Calculated properties

Compound  System  Method  Remark  Result
free-standing (101) slab of polar orthorhombic (Pca21) HfO2 with 8 cation layers  polar axis c, with 1 × (O added as a peroxide) on each face per 36 Å² cell  LDA on r²SCAN+rVV10 geometries  not checked against measurements; includes the effect of the field from its faces' net charge; the bare film is only metastable; it may have no barrier to the lower form; only metastable  E_ads per O bound as peroxide (vs. bare film + O2, negative if favorable) -0.808 eV
free-standing (101) slab of polar orthorhombic (Pca21) ZrO2 with 8 cation layers  polar axis c, with 1 × (O replaced by N on the positive face and O replaced by F on the negative face) per 37 Å² cell  HSE06 on r²SCAN+rVV10 geometries  not checked against measurements; the bare film is only metastable  energy change from the bare film (per pair of charges put on the faces, taking up HF and NH3 and giving off H2O, negative if favorable) -0.574 eV; Δ(E_vac − E_VBM) relative to the bare film (bulk VBM, mean of the two faces) 0.17 eV
unsupported (110) nanosheet comprising 6 cationic layers of t-Hf0.5Zr0.5O2 (P42/nmc)  indexed on a 3.6 × 3.6 × 5.2 Å cell, Hf and Zr in alternate planes, with 2 HCl taken up on each face per 26 Å² cell  r²SCAN+rVV10  not checked against measurements; the bare film is only metastable; it may have no barrier to the lower form; only metastable  ΔE per adsorbed HCl with respect to the clean film (negative when adsorption is favored) -1.802 eV